{"formula": "MoNb₂Ge₂", "sg": "P4/mbm, no. 127", "xc": "PET-OMat-S (machine-learned potential)", "c44 [GPa]": 108.9, "largest normal-mode wavenumber at the simulation cell's Brillouin-zone center [cm^-1]": 283.3, "Poisson's ratio (Voigt–Reuss–Hill average)": 0.290, "polycrystalline longitudinal sound velocity [km s⁻¹]": 5.893, "polycrystalline transverse sound velocity [km s⁻¹]": 3.203, "Debye temperature from elastic constants [K]": 417.7}
{"formula": "Ca3Ag3AsSb2", "sg": "P-62m", "xc": "PET-OMat-S (machine-learned potential)", "c44 [GPa]": 30.36, "Poisson's ratio (Voigt–Reuss–Hill average)": 0.271, "polycrystalline longitudinal sound velocity [km s⁻¹]": 3.829, "polycrystalline transverse sound velocity [km s⁻¹]": 2.147, "Debye temperature from elastic constants [K]": 245.5}